- tetragonal NaAu2Cl3 (#139): PBEsol formation energy -0.5 eV atom⁻¹
- Hf2ZrCuN (P4/mmm): PET-OMat-S (machine-learned potential) formation energy -0.7 eV atom⁻¹
- orthorhombic Cs2H2FBr3 (#42): HSE06 formation energy -1.5 eV atom⁻¹
- orthorhombic Ag2CdTiS2Se2 (#42): r²SCAN formation energy -0.7 eV atom⁻¹
- hexagonal CsCuTe (#187): r²SCAN formation energy -0.7 eV atom⁻¹
- tetragonal OsPt4 (#87): mBEEF formation energy 0.1 eV atom⁻¹
- Ca4PBr5 (C2/m): optB88-vdW (remark: doubtful: it includes the strain energy of another functional's geometry) formation energy -2.2 eV atom⁻¹
- BaS3 (C2/m): PBEsol+SOC (remark: doubtful: it includes the strain energy of another functional's geometry) formation energy -1.0 eV atom⁻¹